DFT results

SG4 predicts that a neutral Ga antisite on the Mg site (next to 12 Mg) in hexagonal SnGaMg₁₄ (P6̄m2, #187) (supercell size: 32 atoms) has a DOS within ~0.4 eV of EF of 0.418 states/eV per atom.
DFT (PBEsol) gives orthorhombic Ni₅Pt₇Co₃Mn (Imm2, #44) a DOS within ~0.4 eV of EF of 1.331 states/eV per atom, a spin polarization near EF of -32.18 %, a modulus of rigidity (Hill average) of 108.3 GPa, an E_VRH of 281.7 GPa, a maximum spin magnetic moment on a single atom of 3.322 Bohr magnetons and a VRH Poisson's ratio of 0.301.
DFT-LDA predicts that trigonal Al₃Ir₂ (P3̄m1, #164) has a DOS within ~0.4 eV of EF of 0.491 states/eV per atom.
vdW-DF-cx gives Ti2FeIr2PdZnGa (I212121) a DOS within ~0.4 eV of EF of 0.382 states/eV per atom, a spin polarization near EF of 7.82 % and a maximum spin magnetic moment on a single atom of 0.497 Bohr magnetons.